crystal & symmetry & theory & volume [Å³ per atom] \\
\hline
ThTb$_{3}$Na$_{3}$Cl$_{16}$ & C2, no. 5 & r²SCAN & 24.8 \\
TiNaRbO$_{3}$ & Cmcm, no. 63 & r²SCAN & 14.9 \\